Calculated properties

Rb2LiPa2Se6 (C2/m, no. 12); r2SCAN+rVV10; effective density of valence states at 300 K: 1.1e+21 per cm³; distance to the next valence band of its spin: 1.63 eV; distance to the valence top of the other spin: 1.66 eV